Simulation summary

With optB86b-vdW, we obtain for neutral H in an interstitial position in rhombohedral Ti4MoC4N [R-3m, No. 166] (periodic cell with 40 atoms) a density of electronic states g(E) within roughly 0.4 eV on either side of the Fermi level of 0.296 states/eV per atom.
Calculations on a (100)-oriented orthorhombic Pb4SnS3Se2 surface [Imm2, No. 44] (slab thickness = 8.4 Å) with r2SCAN meta-GGA yield an ionization energy of 4.73 eV.
With r2SCAN meta-GGA, we obtain for a substitutional Br impurity at the O site in cubic RuO2 [Pa-3, No. 205] (on 1 of 16 sublattice sites) a unit cell dimension a of 4.941 Å, a mean distance between the dopant and its 3 nearest neighbours of 2.235 Å and a relative variation of the volume per atom of 6.366 %.
Calculations on a substitutional Nb impurity at the W site (next to 3 Ge and 7 Si) in orthorhombic W3GeSi5 [Fmm2, No. 42] (16.7% Nb substitution) with rVV10 yield a density of electronic states g(E) within roughly 0.4 eV on either side of the Fermi level of 0.220 states/eV per atom.
With PET-OMAD-S (machine-learned potential), we obtain for neutral antisite Pt on the S sublattice (next to 3 Nb) in monoclinic PtNb2S4Se2 [C2/m, No. 12] (vs. pure elements, 27 atoms/cell) (remark: doubtful: it includes the strain energy of another functional's geometry) an E_form of 2.05 eV.
Calculations on the (0001) surface of Cr3C2 [R-3c] (9.1 Å film) with DFT-LDA yield a workfunction of 5.90 eV.
With DFT-LDA, we obtain for the (100) surface of YCoSi [P4/nmm] (3.9 Å film) (remark: doubtful: it includes the strain energy of another functional's geometry) a surface energy per unit area of 1.94 J/m².
With DFT (PBEsol), we obtain for a (110)-oriented cubic NaCaP surface [F-43m, No. 216] (slab thickness = 19.0 Å) a surface energy per unit area of 0.64 J/m².
Calculations on a 2D sheet of Pb3CdSSe3 with r2SCAN meta-GGA (remark: doubtful) yield a CBM depth below vacuum of 3.29 eV.
With HSE06 hybrid DFT, we obtain for the (001) surface of perovskite SrIrO3 [Pnma] (11.0 Å film) (remark: doubtful: it includes the strain energy of another functional's geometry) a surface energy per unit area of 1.14 J/m².
Calculations on cubic Li4V4Os4SnPb3 [P-43m, No. 215] with DFT-LDA (remark: doubtful: it includes the strain energy of another functional's geometry) yield an energy of mixing ΔE_mix (reference states: LiVOsSn and LiVOsPb, both in space group F-43m) of -0.150 meV atom⁻¹.
With DFT (PBEsol), we obtain for neutral antisite Ga on the Cu sublattice in tetragonal Pt2CuGa [I4/mmm, No. 139] (periodic cell with 32 atoms) a density of electronic states g(E) within roughly 0.4 eV on either side of the Fermi level of 0.249 states/eV per atom.
With PET-OMAD-S (machine-learned potential), we obtain for monoclinic Cd3Zn3S2Te2Se2 [Pm, No. 6] a formation energy from the elements of -0.54 eV per atom.
With MACE-MPA-0 (machine-learned potential), we obtain for trigonal SrMgIrO6 [P312, No. 149] (remark: without LO-TO splitting) a highest Γ-point phonon frequency of 693 cm⁻¹.
With r2SCAN meta-GGA, we obtain for a (11-20)-oriented film of BaCu2Al (thickness: approx. 13 Å, indexing: ordered cell, substitution: La for outermost Ba) a workfunction of 3.89 eV.
Calculations on monoclinic Ti5ZnAl2 [C2/m, No. 12] with HSE06 hybrid DFT yield a density of electronic states g(E) within roughly 0.4 eV on either side of the Fermi level of 0.681 states/eV per atom.
With AM05, we obtain for rhombohedral HfZr3Se4H8 [R3m, No. 160] a formation energy from the elements of -0.82 eV per atom.
With TM, we obtain for Tl substituting for In (site 2 of 2) in Y12In3Al [P4/mmm] (1 in 6) a density of electronic states g(E) within roughly 0.4 eV on either side of the Fermi level of 1.238 states/eV per atom.
With DFT (PBEsol), we obtain for cubic Cs2TcBr6 [Fm-3m, No. 225] (remark: doubtful: the average over energy may be far from the value at the Fermi level itself, and can even change the other way) a density of electronic states g(E) within roughly 0.2 eV on either side of the Fermi level of 1.389 states/eV per atom.
Calculations on a substitutional B impurity at the C site (next to 1 C) in monoclinic YC2 [C2/m, No. 12] (on 1 of 16 sublattice sites) with BLYP yield a density of electronic states g(E) within roughly 0.4 eV on either side of the Fermi level of 0.210 states/eV per atom.
Calculations on a neutral Mg vacancy in Mg2HfGa5 [P-1] (32-atom cell, from the pure elements) with r2SCAN meta-GGA (remark: doubtful) yield an E_form of -0.22 eV.
Calculations on a (100)-oriented monoclinic ZnSeF surface [C2, No. 5] (slab thickness = 17.0 Å) with r2SCAN meta-GGA yield a CBM depth below vacuum of 4.71 eV.
Calculations on a substitutional Mo impurity at the Mn site in orthorhombic MnAl6 (on 1 of 4 sublattice sites) with HSE06 hybrid DFT (remark: doubtful: it includes the strain energy of another functional's geometry) yield a substitution energy of -1.55 eV.
With vdW-DF3-opt1, we obtain for T′-La2CuO4 [I4/mmm] (remark: doubtful: a missing or small moment may come from starting with too little spin, or none) a density of electronic states g(E) within roughly 0.4 eV on either side of the Fermi level of 0.263 states/eV per atom.